Simulation summary

[PBEsol] Ti at the Σ7 (321)[-111] symmetric tilt grain boundary in fcc Rh, one solute atom per 0.81 nm² (remark: the same calculation in r2SCAN missed its lab check): energy change on moving the solute from a substitutional site in bulk Rh to the most stable segregation site = -0.05 eV
[r2SCAN] defect complex of an oxygen vacancy and an added hydrogen atom near the a-Al2O3/a-InGaZn4O7 heterointerface, at a depth of 0.7 Å in amorphous Al2O3 from interface 1 (remark: one site in one model; includes a wider rearrangement of the stack; a lower structure may be missing; the passivant doesn't stay bonded at the defect; its depth differs with its charge; not checked against measurements): binding energy (positive if bound) relative to interstitial H 4.5 Å into the amorphous Al2O3, Fermi level at the VBM of amorphous InGaZn4O7 = 0.20 eV, energy to release H to an interstitial site 4.5 Å into amorphous Al2O3, Fermi level at mid-gap of amorphous InGaZn4O7 = 0.20 eV, binding energy (positive if bound) relative to interstitial H 4.5 Å into the amorphous Al2O3, Fermi level at the CBM of amorphous InGaZn4O7 = 0.20 eV
[r²SCAN+rVV10] polar orthorhombic (Pca21) Hf0.5Zr0.5O2, (111) film at +3% biaxial strain, one quasi-random Hf16Zr16O64 cell, uniform polarization reversal through the tetragonal structure (remark: this method missed its lab check; the tetragonal structure is no minimum here, so the path may pass by others; real films switch at far lower fields): intrinsic Ec from the steepest slope of the path (forward) = 7.3 MV/cm, backward intrinsic coercive field (maximum-slope estimate from the switching path) = 7.0 MV/cm
[r2SCAN] ZrN [Fm-3m], magnesium on a zirconium site at a coherent twin boundary on (111) passing through the cation plane (remark: not checked against measurements; the reference site may not be converged): ΔE_seg (site adjacent to the fault plane, nearest position, negative = segregation favored) = 1.054 eV, E_seg at the most stable site near the fault, negative for binding = -0.049 eV, change in fault energy per 1% of sites, estimated for a dilute random solid solution = 14.7 mJ/m²